Calculated properties

PBEsol gives Ge$_2$BiSbTe$_4$Se (space group Cm, no. 8) a mean Te–neighbor distance (4 nearest neighbors) of 2.986 Å and a mean Se–neighbor distance (4 nearest neighbors) of 2.854 Å.